First-principles data

According to ωB97M-V//ωB97X-D3(BJ), gaseous AlH2(NH3) (name: amminedihydridoaluminium) has a proportion of Al 3p character in the vertically ionised molecular orbital of 61 %, a proportion of Al 3s character in the vertically ionised molecular orbital of 20 %, a proportion of H 1s character in the vertically ionised molecular orbital of 11 %, a proportion of the orbital vacated on vertical ionisation lying outside the occupied shells of the free atoms of 7 % and a √⟨r²⟩ of the orbital emptied upon vertical ionization of 1.8 angstrom. At the ωB97M-V//ωB97X-D3(BJ) level, gaseous AlH(iBu) (name: hydrido(isobutyl)aluminium) shows a proportion of Al 3p character in the vertically ionised molecular orbital of 45 %, a proportion of Al 3s character in the vertically ionised molecular orbital of 24 %, a proportion of C 2p character in the vertically ionised molecular orbital of 12 %, a proportion of H 1s character in the vertically ionised molecular orbital of 11 %, a proportion of the orbital vacated on vertical ionisation lying outside the occupied shells of the free atoms of 7 % and a √⟨r²⟩ of the orbital emptied upon vertical ionization of 1.9 angstrom. According to ωB97M-V//ωB97X-D3(BJ), gaseous AlH(OSiMe3) (name: hydrido(trimethylsiloxo)aluminium) has a proportion of Al 3p character in the vertically ionised molecular orbital of 35 %, a proportion of Al 3s character in the vertically ionised molecular orbital of 34 %, a proportion of H 1s character in the vertically ionised molecular orbital of 14 %, a proportion of O 2p character in the vertically ionised molecular orbital of 8 %, a proportion of the orbital vacated on vertical ionisation lying outside the occupied shells of the free atoms of 6 % and a √⟨r²⟩ of the orbital emptied upon vertical ionization of 1.8 angstrom.